First-principles data

Compound & Method & Interfacial work of separation [J m-2] & Shortest nearest-neighbour distance across the interface [Å] & Interfacial contact potential [eV] \\
\hline
Pm-3m YAg(110) on Pbcn W2C(010) & r2SCAN+rVV10 & 3.97 & 2.30 & -1.29 \\